formula	symmetry	system	lab value	method	computed lowest direct band-gap energy E_dir [eV]
TiP2O6F2	No. 164	+0.75% equibiaxial strain in (0001)	-	r2SCAN	2.800
AlSiCN	No. 156	+1.5% equibiaxial strain in (11-20)	-	mBJ	4.887
GaAl5SbAs5	No. 156	-4.5% equibiaxial strain in (0001)	-	evGW0@r2SCAN	1.526
vacancy-ordered double perovskite Cs2SnBr6	Fm-3m	-	-	DD-r2SCANH	3.882
CdHgZn2Te4	No. 111	-	-	LDA	0.524
AuCuGa2O4	No. 187	-	-	DD-PBE0	2.970
LiZnPO4	No. 82	+1% [100] uniaxial strain	-	DD-r2SCANH	9.597
Lu2TeH4	No. 166	-	-	PBEsol	1.045
rhombohedral BaTiO3	-	-	BaTiO3 (tetragonal, P4mm): smallest direct gap = 3.13 eV (single crystal, 298 K, from k^2 extrapolation, optical absorption edge)	GW (G0W0 from PBE)	4.064
CsRbMg2As2	P4mm	on the lattice of CsRbMg2P2	-	DD-RSH-CAM	2.302
Cs2MgCdAs2	No. 115	-	-	r2SCAN	1.036
MgCdO2	No. 59	-	-	HSE06	2.970